CuAlI4, sheet, +0.5% biaxial strain in its plane; DFT (PBE); electron effective mass m* 0.64 m_0
TiSi2O6 (C222, No. 21); mBJ (remark: doubtful); electron effective mass m* 6.29 m_0
β-NaS (P63/mmc), +3% biaxial strain in the (11-20) plane; SCAN; electron effective mass m* 0.50 m_0
Mg2PBr (R3m, No. 160), (11-20)-plane biaxial strain: -3%, cell clamped out of plane; DFT (PBE); electron effective mass m* 0.19 m_0
cubic PbTiO3; AM05 (remark: doubtful); electron effective mass m* 0.65 m_0
InAl2GaO6 (R3, No. 146), (0001)-plane biaxial strain: +1%; PBE+D3; electron effective mass m* 0.29 m_0
SiGe (Cm, No. 8); optB88-vdW (remark: doubtful); electron effective mass m* 0.24 m_0
ScGe2SbTe5 (P3m1); DFT-LDA; electron effective mass m* 0.26 m_0
GaB3N2P2 (Imm2, No. 44); PBE+D3(BJ); electron effective mass m* 0.54 m_0
Hg2Mg3S4Se (R3m), -1% biaxial strain in the (0001) plane; PW91; electron effective mass m* 0.11 m_0
brookite TiO2 (Pbca), -2% uniaxial strain along [001]; GFN1-xTB (tight binding) (remark: doubtful); electron effective mass m* 2.79 m_0; vs measured: unstrained TiO2 (anatase, I41/amd): electron mass 1 m_e (smallest effective mass, slightly oxygen-deficient)
BrF3 (Cmc21, No. 36), (001)-plane biaxial strain: +0.5%; r2SCAN+D3(BJ); electron effective mass m* 1.48 m_0
rosiaite-type SrSb2O6; DFT (PBEsol); electron effective mass m* 0.40 m_0
GeSi3O8 (Pmmm, No. 47), P = 5 GPa; DFT-LDA; electron effective mass m* 0.53 m_0
YCd2InO5 (P63/mmc); mBJ; electron effective mass m* 0.41 m_0
Ag2CO3 (C2/m, No. 12), at the lattice parameters of Na2CO3; DFT (PBE); electron effective mass m* 0.45 m_0
CsNaCl2 (R-3m, No. 166); DFT (PBE); electron effective mass m* 0.41 m_0
SnGeO2 (P4/nmm, No. 129), (001)-plane biaxial strain: +1.6%, cell clamped out of plane; LDA (VWN); electron effective mass m* 0.30 m_0
Mg3H4O5 (P-3m1, No. 164), under uniaxial strain of +0.8% in the [1-100] direction; PBE+D3(BJ); electron effective mass m* 0.42 m_0
H4ScNF4 (I4/mcm), at 4 GPa; GLLB-SC; electron effective mass m* 0.64 m_0
SnZnO2 (R3m); DFT-LDA (remark: doubtful: the gap is so narrow that the bands may be inverted); electron effective mass m* 0.42 m_0
AlTaO4 (C2/m, No. 12), under uniaxial strain of -1.5% in the [010] direction; DFT (PBEsol) (remark: doubtful); electron effective mass m* 1.24 m_0
Cd4Se2STe (Pmm2), +3% uniaxial strain along [100], other dimensions held; r2SCAN meta-GGA; electron effective mass m* 0.10 m_0
SnSiGe2O8 (P2/m, No. 10); DFT (PBE); electron effective mass m* 0.24 m_0